Relaxed structures from a DFT study of the gas-phase ligand exchange ScH2Cl + SiH4 → ScH3 + SiH3Cl

They can include metastable forms and fragments. Learned potentials proposed many of the starting structures.

The reactants' complex (1 Cl, 6 H, 1 Sc and 1 Si atoms, singlet), relaxed in ωB97X-D3(BJ):
9
pbc="F F F"
Sc 0.996 -1.024 0.253
Cl 1.565 -2.621 -1.301
H -0.656 -1.075 1.032
H 2.345 -0.223 1.159
Si -0.914 0.975 -0.18
H -0.907 2.212 -1.005
H -2.234 0.778 0.435
H -0.466 -0.11 -1.134
H 0.271 1.088 0.74
